* gas-phase reaction MoO2Br2 + Si(NH2)(OSiH3)3 → MoO(OSi(OSiH3)3)(NH2)Br2, second reactant: a molecular model of an amino group on oxide; surface modeled: silicon oxynitride: PW6B95-D3(BJ)//ωB97X-D3(BJ) (remark: not checked against measurements; the new group bends back onto the metal, which a surface may not allow) ΔH_rxn at 298 K -60.6 kJ mol⁻¹
* exchange reaction Zr(CH3)Cl3(g) + Al(CH3)3(g) → Zr(CH3)2Cl2(g) + Al(CH3)2Cl(g): PBE0-D3(BJ)//ωB97X-D3(BJ) (remark: not checked against measurements) ΔH_rxn at 298 K 26.0 kJ mol⁻¹
* the gas-phase oxidative addition Ni(PF3)3 + CH4 → NiH(CH3)(PF3)3: ωB97M-V//ωB97X-D3(BJ) (remark: this method missed its lab check on transition metals' reaction enthalpies; a species has a lower, rearranged form) ΔH_rxn at 298 K 77.7 kJ mol⁻¹, reaction Gibbs energy ΔrG at 100 °C and 1 bar 135.7 kJ mol⁻¹, reaction Gibbs energy ΔrG at 200 °C and 1 bar 150.8 kJ mol⁻¹, reaction Gibbs energy ΔrG at 300 °C and 1 bar 165.7 kJ mol⁻¹, reaction Gibbs energy ΔrG at 400 °C and 1 bar 180.2 kJ mol⁻¹
* gas-phase protolysis Rh(acac)(cod) + HN(CH3)2 → Rh(N(CH3)2)(cod) + Hacac, Hacac: acetylacetone (enol), acac: acetylacetonate, cod: 1,5-cyclooctadiene: PBE0-D3(BJ)//ωB97X-D3(BJ) (remark: the same calculation in ωB97M-V missed its lab check on transition metals' reaction enthalpies) ΔH_rxn at 298 K 145.9 kJ mol⁻¹
* gas-phase reaction CH3CH2N(CH3)CH3 → N(CH3)2 + C2H5: r2SCAN+rVV10//PBE0-D3(BJ) enthalpy of reaction at 298 K 286.6 kJ mol⁻¹
* gas-phase protolysis Rh(EtCp)(cod) + N2H4 → Rh(NH2NH)(cod) + EtCpH, EtCpH: 1-ethylcyclopentadiene, cod: 1,5-cyclooctadiene: r2SCAN-D4//ωB97X-D3(BJ) (remark: the same calculation in ωB97M-V missed its lab check on transition metals' reaction enthalpies) ΔH_rxn at 298 K 117.3 kJ mol⁻¹
* the gas-phase protolysis GeCl4 + CH3SH → GeCl3SCH3 + HCl: CCSD(T)//ωB97X-D3(BJ) ΔH_rxn at 298 K 3.8 kJ mol⁻¹
* gas-phase formation of SiBrF3 and HF from SiF4 and HBr by protonolysis: r2SCAN-D4//ωB97X-D3(BJ) ΔH_rxn at 298 K 67.5 kJ mol⁻¹
* the gas-phase protolysis SiI2(CH3)2 + HI → SiI3CH3 + CH4: ωB97M-V//ωB97X-D3(BJ) ΔH_rxn at 298 K -64.4 kJ mol⁻¹, reaction Gibbs energy ΔrG at 100 °C and 1 bar -59.4 kJ mol⁻¹, reaction Gibbs energy ΔrG at 200 °C and 1 bar -57.3 kJ mol⁻¹, reaction Gibbs energy ΔrG at 300 °C and 1 bar -55.1 kJ mol⁻¹, reaction Gibbs energy ΔrG at 400 °C and 1 bar -52.5 kJ mol⁻¹
* gas-phase Rh(C2H4)2(acac) + Si2H6 oxidative addition yielding Rh(C2H4)2(SiH3)2(acac), acac: acetylacetonate: r2SCAN-D4//ωB97X-D3(BJ) (remark: the same calculation in ωB97M-V missed its lab check on transition metals' reaction enthalpies) ΔH_rxn at 298 K -57.8 kJ mol⁻¹
* gas-phase protolysis Pt(acac)2 + (CH3)2NNH2 → Pt(CH3N(CH3)NH)(acac) + Hacac, Hacac: acetylacetone (enol), acac: acetylacetonate: r2SCAN-D4//ωB97X-D3(BJ) (remark: the same calculation in ωB97M-V missed its lab check on transition metals' reaction enthalpies) ΔH_rxn at 298 K 56.4 kJ mol⁻¹
* the gas-phase protolysis GeCl3OH + H2O → GeCl2(OH)2 + HCl: PW6B95-D3(BJ)//ωB97X-D3(BJ) ΔH_rxn at 298 K 25.4 kJ mol⁻¹